Simulation summary

compound & symmetry & system & functional & remark & result & experimental value \\
\hline
Pt$_{3}$Se & Cmcm & - & DFT (PBEsol) & - & density of states within about 0.2 eV of the Fermi level 0.719 states/eV per atom & - \\
CNb & P$\bar{6}$m2 & - & r2SCAN meta-GGA & - & density 7.508 g/cm³; mean distance to the nearest neighbour 2.274 Å; lattice constant a 3.059 Å; lattice constant c 2.863 Å; mean distance from the Nb site to its 6 nearest neighbours 2.274 Å & CNb (NaCl type, Fm-3m): density 7.85 g/cm³ (X-ray density) \\
Ba2TlNbO6 & Fm-3m & - & mTASK & doubtful & hole mass (harmonic mean over directions) 0.598 m_e & - \\
NbSSe$_{2}$Sn$_{2}$Te$_{3}$ & Cm & - & r2SCAN meta-GGA & - & density of states within about 0.2 eV of the Fermi level 0.234 states/eV per atom & - \\
InMn$_{4}$NiSe$_{8}$ & F$\bar{4}$3m & - & DFT-LDA & - & density of states within about 0.4 eV of the Fermi level 0.577 states/eV per atom; spin polarisation near the Fermi level 24.14 %; largest spin moment on one atom 3.854 μB & - \\
delta′-NNb & P6$_{3}$/mmc & uniaxially strained by +3% along [11$\bar{2}$0] & rev-vdW-DF2 & - & density of states within about 0.2 eV of the Fermi level 0.213 states/eV per atom; mean Fermi velocity 4.504 10⁵ m/s & - \\
BaZrN2 & R-3m & +0.8% biaxial strain in the (10-10) plane & MACE-MPA-0 (machine-learned potential) & - & energy relative to the unstrained cell 1.753 meV/atom; mean in-plane stress, positive in tension 2.135 GPa & - \\
Co6PdNi & Pmm2 & - & DFT (PBEsol) & - & lattice constant a 2.520 Å; lattice constant b 8.080 Å; lattice constant c 4.309 Å; density 9.815 g/cm³; mean distance to the nearest neighbour 2.433 Å & - \\